Benchmark for Ba5Sb3 (P63/mcm)

Lattice constant c. Calculations give 7.866 Å with r2SCAN meta-GGA. In the lab it is 7.73 Å (Mn5Si3 type, X-ray diffraction).

Lattice constant a. Calculations give 10.12 Å with r2SCAN meta-GGA. Experiment gives 9.97 Å (Mn5Si3 type, X-ray diffraction).

Density. Calculations give 5.14 g/cm³ with r2SCAN+rVV10 and 5.03 g/cm³ with r2SCAN meta-GGA. Experiment gives 5.25 g/cm³ (Mn5Si3 type, X-ray diffraction).